DFT results

Compound, Space group, System, Theory, Remark, Mean outward displacement of first-shell atoms from the defect site [Å], max. displacement of host atoms [Å]
rutile VO2, P42/mnm, "neutral V vacancy, 24-atom cell", LDA, -, 0.101, 0.273
tetragonal TlPt5Si, P4/mmm, "neutral Tl monovacancy (VTl), biaxial ε_∥ = +2.25%, (001) plane in the ordered lattice's basis, cell size 28 atoms", PBEsol, -, -0.077, 0.133
tetragonal Cu3Ba2LuO6, P4/mmm, "neutral O monovacancy (VO) (5-fold site), 48-atom supercell", r²SCAN, -, -0.047, 0.082
orthorhombic TiHfN, Cmmm, "neutral N monovacancy (VN) (next to 4 Hf and 2 Ti), 24-atom supercell", PBE, -, 0.025, 0.052
rhombohedral Hf5CN4, R-3m, "neutral N monovacancy (VN) (site 2 of 2), 30-atom supercell", PBE, -, 0.052, 0.074
C14 CrBe2, -, "neutral antisite Be on the Cr sublattice (BeCr), 36-atom supercell", PBE, doubtful, 0.018, 0.070
trigonal Zn5MgO6, P3m1, "neutral O monovacancy (VO) (site 1 of 6), 36-atom supercell", PBEsol, -, -0.216, 0.311
monoclinic GeSi2N4, Pm, "neutral N monovacancy (VN) (site 2 of 8), 28-atom supercell", PBE, -, -0.086, 0.388